Crystal, Space group, System, Method, Remark, Distance between Au and its nearest neighbor O in the +4 charge state [Å], Distance between Au and its nearest neighbor O in the +3 charge state [Å], Distance between Au and its nearest neighbor O in the +1 charge state [Å]
rhombohedral barium titanium oxide, "R3m, no. 160", Au_i center, DD-RSH-CAM, this charge state isn't settled, 1.97, 1.96, 1.94